Computed values

Within rVV10, C7H4Br2O (P21/m) (-1.5% biaxial strain in the (010) plane) is found to have a hole effective mass (harmonic mean over directions) of 1.191 m_0, a strain energy of 0.730 meV per atom and a mean in-plane stress (negative in compression) of -0.634 GPa.
PbMgSeTe (P4mm) was studied in DFT-PBEsol, where its formation enthalpy equals -0.64 eV/atom.